Calculated properties

Within r²SCAN+rVV10 with HSE06 band edges, P63/mmc Nb2AlC(0001) on P-3m1 CaCd2Sb2(0001) (remark: this method failed a lab check: a barrier's change between two metals on one substrate) is found to have a φ_Bn of 0.51 eV and a φ_Bp of 0.07 eV. GaN covered by BeMgO2 was studied in r²SCAN with hybrid band edges (remark: a learned potential made the glass; this method failed a lab check: barrier for electrons), where its conduction-band offset ΔE_c (barrier for electrons) equals 2.243 eV. Within r²SCAN with HSE06 band edges, the TiAl/CdTe (110) interface (remark: this method failed a lab check: a barrier's change between two contacts on one III–V crystal; this method failed a lab check: a barrier's change between two nitrides or other such compounds on Si or Ge) is found to have a φ_Bn of -0.03 eV and a φ_Bp of 1.27 eV. the GdB6/diamond (001) interface was studied in r²SCAN, where its interfacial energy equals 4.14 J m-2. 4H-SiC covered by P2Sn2O9 was studied in r²SCAN (remark: a learned potential made the glass), where its density ρ of the insulating film equals 3.576 g/cc and its ε_∞ of the gate dielectric equals 2.573. Within r²SCAN+rVV10 with HSE06 band edges, the CuScO2 (10-10)/BP (110) heterojunction is found to have a valence band offset E_v(CuScO2) − E_v(BP) of -0.94 eV and a conduction band offset E_c(CuScO2) − E_c(BP) of 0.76 eV. Within r²SCAN+rVV10, CaCN2 (01-12) on top of cubic ZrO2 (111) is found to have a work of separation per unit area of 0.95 J m-2, a minimum atom–atom distance between film and substrate of 2.22 angstrom and an interface dipole potential of -1.21 eV. Within r²SCAN+rVV10, ZrCl2 (0001) on top of Mg3P2 (100) is found to have a work of separation per unit area of 0.22 J m-2, a minimum atom–atom distance between film and substrate of 2.54 angstrom and an interface dipole potential of -0.31 eV. the Cu2CdSnS4 (103)/CdP2 (100) heterojunction was studied in r²SCAN+rVV10 with HSE06 band edges, where its valence band offset E_v(Cu2CdSnS4) − E_v(CdP2) equals -0.13 eV and its conduction band offset E_c(Cu2CdSnS4) − E_c(CdP2) equals -1.17 eV. Within r²SCAN with HSE06 band edges, MgIn on 4H-SiC(0001) (remark: this method failed its lab check) is found to have a φ_Bn of 1.60 eV and a φ_Bp of 1.54 eV. Pm-3m PrCd(100) on P42/nmc ZrO2(100) was studied in r²SCAN+rVV10, where its minimum atom–atom distance between film and substrate equals 2.44 angstrom and its interface dipole potential equals 0.71 eV. 4H-SiC covered by Si0.6Sr0.4O0.97N0.42 was studied in r²SCAN (remark: a learned potential made the glass), where its density ρ of the insulating film equals 3.364 g/cc and its ε_∞ of the gate dielectric equals 2.892. monolayer SnO on Os(0001) was studied in r²SCAN+rVV10, where its ideal work of separation (unrelaxed) equals 2.028 J m-2, its interface distance d equals 2.434 angstrom, its WF of the contact equals 5.422 eV and its change in vacuum level upon adsorption of the 2D material equals -1.436 eV. the InxAl1−xAs (x = 0.8125)–AlSb heterointerface, strained to GaSb (001) was studied in HSE06 + spin-orbit coupling, where its conduction band offset E_c(AlSb) − E_c(In0.8125Al0.1875As) equals 1.161 eV, its valence band offset E_v(In0.8125Al0.1875As) − E_v(AlSb) equals -0.252 eV, its theoretical band gap of In0.8125Al0.1875As equals 0.548 eV and its theoretical band gap of AlSb equals 1.456 eV. Within r²SCAN+rVV10 with dielectric-dependent hybrid r²SCAN band edges, the CuCl (110)/CuAlS2 (110) heterojunction (remark: this method missed its lab check) is found to have a valence band offset E_v(CuCl) − E_v(CuAlS2) of -0.32 eV and a conduction band offset E_c(CuCl) − E_c(CuAlS2) of -0.71 eV. Within r²SCAN with HSE06 band edges, a V3Mn/ZrO2 gate stack (remark: a learned potential made the glass; doubtful) is found to have a φ_Bp of 3.974 eV.